ωB97M-V/SMD//B3LYP-D4 run on the aqueous oxidation of the Si-Si bond of Si(OH)3-SiH2BH3⁻ (a cluster model of boron-doped silicon) by H2O2, 3 further explicit waters, etchant at 1 mol/L, an alternative to the lowest path found, one-step oxidation (remark: this method missed its lab check) finished: Gibbs energy barrier at 25 °C (largest rise from the reactants or any minimum reached first) = 128.7 kJ/mol
LC-ωPBE-D3(BJ)/SMD//B3LYP-D4 run on aqueous-phase Si–N bond breaking by HF in silicon nitride modeled by the Si(NH2)2F-NHSiH3 cluster, 6 further explicit waters, etchant at 1 mol/L, an alternative to the lowest path found, associative path (remark: this method missed its lab check; ωB97M-V's Si-N barriers are far below those from measured etch rates) finished: Gibbs energy barrier at 25 °C (largest rise from the reactants or any minimum reached first) = 60.2 kJ/mol
r²SCAN-D4/SMD//B3LYP-D4 run on aqueous cleavage of the Ge-O bond of Ge(OH)3-OSiH3 (a cluster model of SiGe's oxide) by NH2OH (by its O), 3 further explicit waters, etchant at 1 mol/L, associative path (remark: this method missed its lab check) finished: Gibbs energy barrier at 25 °C (largest rise from the reactants or any minimum reached first) = 48.5 kJ/mol, log10 of the Eyring rate per bond in s⁻¹ (25 °C, 1 mol/L of etchant) = 4.3
ωB97M-V/C-PCM//B3LYP-D4 run on attack of aqueous HF on SiH(GeH3)F–H (molecular model of SiGe) with Si–H bond rupture, 3 further explicit waters, etchant at 1 mol/L, associative path (remark: this method missed its lab check) finished: Gibbs energy barrier at 25 °C (largest rise from the reactants or any minimum reached first) = 71.5 kJ/mol, log10 of the Eyring rate per bond in s⁻¹ (25 °C, 1 mol/L of etchant) = 0.3
ωB97M-V/C-PCM//B3LYP-D4 run on the aqueous cleavage of the Si-N bond of SiF3-NHSiH3 (a cluster model of silicon nitride) by H3PO4, 3 further explicit waters, etchant at 1 mol/L, an alternative to the lowest path found, associative path (remark: this method missed its lab check; rough, as a constrained structure stands in for a saddle; ωB97M-V's Si-N barriers are far below those from measured etch rates) finished: Gibbs energy barrier at 25 °C (largest rise from the reactants or any minimum reached first) = 43.5 kJ/mol
r²SCAN-D4/SMD//B3LYP-D4 run on Mo-O bond breaking by H2O in the water-solvated MoO2(OH)-OMoO2OH cluster model of MoO3, 3 further explicit waters, in pure water, hydrolysis (remark: this method missed its lab check; rough, as its top isn't a saddle; the metal has fewer neighbors than in many solids, so may react far more easily than its film; the metal may hold too few waters; ωB97M-V's barriers on metals are below measured ones; forms with a further bridge, which can be much lower, were left out) finished: Gibbs energy barrier at 25 °C (largest rise from the reactants or any minimum reached first) = 22.2 kJ/mol, log10 of the Eyring rate per bond in s⁻¹ (25 °C, in pure water) = 8.9
ωB97M-V/C-PCM//B3LYP-D4 run on the aqueous cleavage of the Si-C bond of Si(OH)3-C(SiH3)3 (a cluster model of SiC or SiCO) by OH⁻, 3 further explicit waters, etchant at 1 mol/L, associative path (remark: this method missed its lab check) finished: Gibbs energy barrier at 25 °C (largest rise from the reactants or any minimum reached first) = 62.3 kJ/mol, log10 of the Eyring rate per bond in s⁻¹ (25 °C, 1 mol/L of etchant) = 1.9
ωB97M-V/C-PCM//B3LYP-D4 run on aqueous cleavage of the Si-O bond of SiH(OH)2-OSiH3 (a cluster model of hydrogen silsesquioxane) by acid hydrolysis with H3O⁺, 3 further explicit waters, etchant at 1 mol/L, associative path (remark: this method missed its lab check; probably too high, as the hydronium must stay beside the bond) finished: Gibbs energy barrier at 25 °C (largest rise from the reactants or any minimum reached first) = 82.6 kJ/mol, log10 of the Eyring rate per bond in s⁻¹ (25 °C, 1 mol/L of etchant) = -1.7